post-perovskite MgGeO3 (Cmcm), Nb substituting for Mg, 1 in 6 | SevenNet-0 (machine-learned potential) | ΔE_sub 3.31 eV
tetragonal FPrS(100) slab (P4/nmm), 5.8-Å-thick slab | DFT (PBEsol) | average distance from each atom to its closest neighbor 2.503 angstrom | distance between the top and bottom atomic planes of the slab 5.961 angstrom | separation of the closest pair of atoms 2.271 angstrom
rhombohedral ordered Mg0.5Zn0.5Se0.5Te0.5 (R3m), arsenic substituting for selenium (As_Se), 1/7 substitution | DFT (PBEsol) | ΔE_sub 2.52 eV
In2Te, (110) film, about 12 Å thick, with Tl for the outermost In | HISS (remark: doubtful: this k-mesh is coarse for a metal) | WF 4.47 eV
rhombohedral ordered Sn0.25Ge0.75S0.5Se0.5 (R3m) | PET-OMat-S (machine-learned potential) | ΔHf -0.27 eV/atom
PdFe2Cu2Ni2 (P-1) | DFT (PBEsol) | total magnetic moment per atom 0.97 μB/atom
orthorhombic Ta3W2Mo intermetallic (Cmmm), (010) facet, 6.8-Å-thick slab | r2SCAN meta-GGA | calculated bandgap energy 0.00 eV
CeO (Fm-3m), neutral O vacancy, 32-atom cell | r2SCAN meta-GGA | average displacement of first-nearest-neighbor atoms away from the defect site 0.025 angstrom | largest displacement of a host atom 0.025 angstrom
rhombohedral Ti7Al6 intermetallic (R-3m), neutral aluminum monovacancy (V_Al), supercell of 52 atoms | r2SCAN+D3(BJ)-ATM | density of states within about 0.4 eV of the Fermi energy 0.791 states/eV per atom
Sr2ZnGeN (P21/m), (010) surface, 9.4 Å film | PET-OMat-S (machine-learned potential) | surface formation energy 0.80 J/m²
monoclinic GeTe2Y3 (C2/m) | HSE06 hybrid DFT | calculated bandgap energy 0.00 eV
trigonal SrAu2AgZn2 intermetallic (P-3m1) | DFT (PBEsol) | ΔHf -0.40 eV/atom
trigonal AgZnGa intermetallic (P3m1) | r2SCAN+D3(BJ)-ATM | density of states within about 0.2 eV of the Fermi energy 0.299 states/eV per atom | average vF 10.71 10⁵ m/s
Mo2SSe3, Te substituting for Se (site 2 of 3) in a sheet, 1 in 18 | HISS+SOC (remark: doubtful) | CBM depth below vacuum 4.17 eV
Cd4S3Te (Cm) | PBE0 | optical transition energy (median) 6.748 eV
cubic ordered FeSi0.75Ge0.25 (Im-3m) | MACE-MPA-0 (machine-learned potential) | volume 10.5 A^3/atom